r2SCAN+rVV10 run on M-phase (P21/c) ZrO₂ (011) film with 8 layers of metal ions and vacuum on both sides, in-plane lattice constants optimized, areas taken before relaxation, unpassivated (remark: this method missed its lab check) finished: interlayer relaxation between cation layers 1 and 2 relative to the bulk (numbered from the surface, averaged over both faces) = -16.1 %, interlayer relaxation between cation layers 2 and 3 relative to the bulk (numbered from the surface, averaged over both faces) = 5.3 %, interlayer relaxation between cation layers 3 and 4 relative to the bulk (numbered from the surface, averaged over both faces) = -2.5 %, interlayer relaxation between cation layers 4 and 5 relative to the bulk (numbered from the surface, averaged over both faces) = 1.5 %
r2SCAN+rVV10 run on a free-standing (001) film of 7 cation layers cut from polar orthorhombic (Pca21) Hf0.5Zr0.5O2, polar axis c, Hf and Zr in alternate planes, bare, faces named by its polarization as cut (remark: this method missed its lab check; the film left that phase as it relaxed, and what it became depends on the search) finished: interlayer relaxation between cation layers 1 and 2 relative to the bulk (numbered from the positive polar surface) = 6.9 %, interlayer relaxation between cation layers 2 and 3 relative to the bulk (numbered from the positive polar surface) = 5.3 %, interlayer relaxation between cation layers 3 and 4 relative to the bulk (numbered from the positive polar surface) = 4.6 %, interlayer relaxation between cation layers 4 and 5 relative to the bulk (numbered from the positive polar surface) = 4.4 %, interlayer relaxation between cation layers 5 and 6 relative to the bulk (numbered from the positive polar surface) = 5.0 %, interlayer relaxation between cation layers 6 and 7 relative to the bulk (numbered from the positive polar surface) = 4.5 %
r2SCAN+rVV10 run on a free-standing (101) film of 2 cation layers cut from tetragonal (P42/nmc) HfO2, indexed on a 3.6 × 3.6 × 5.2 Å cell, with 4 × (O replaced by 2 F) on each face per 45 Å² cell (remark: not checked against measurements; the film left that phase as it relaxed, and what it became depends on the search; the phase may yet survive in DFT) finished: interlayer relaxation between cation layers 1 and 2 relative to the bulk (numbered from the surface, averaged over both faces) = 26.0 %
r2SCAN+rVV10 run on free-standing α-Al₂O₃(101̄0) slab (corundum, R3̄c) with 12 cation layers, 2 adsorbed H₂O per face per 62 Å² surface unit cell, indices based on a 4.8 × 4.8 × 13.0 Å unit cell (remark: not checked against measurements) finished: interlayer relaxation between cation layers 1 and 2 relative to the bulk (numbered from the surface, averaged over both faces) = -1.4 %, interlayer relaxation between cation layers 2 and 3 relative to the bulk (numbered from the surface, averaged over both faces) = 2.9 %, interlayer relaxation between cation layers 3 and 4 relative to the bulk (numbered from the surface, averaged over both faces) = -0.8 %, interlayer relaxation between cation layers 4 and 5 relative to the bulk (numbered from the surface, averaged over both faces) = 0.3 %, interlayer relaxation between cation layers 5 and 6 relative to the bulk (numbered from the surface, averaged over both faces) = -0.2 %, interlayer relaxation between cation layers 6 and 7 relative to the bulk (numbered from the surface, averaged over both faces) = 0.2 %